| Crystal | Symmetry | Case | Method | Distance from the Ta atom to its nearest neighbour, N (charge -2) [Å] |
|---|---|---|---|---|
| wurtzite AlN | P63mc | interstitial Ta | DD-RSH-CAM | 2.04 |